| crystal | symmetry | system | theory | specific surface energy [J m-2] |
|---|---|---|---|---|
| orthorhombic YHf2WRe5 | Cmcm, No. 63 | (201) face | r²SCAN | 2.93 |
| tetragonal LaCuSb2 | I4/mmm, No. 139 | (105) face | r²SCAN | 0.74 |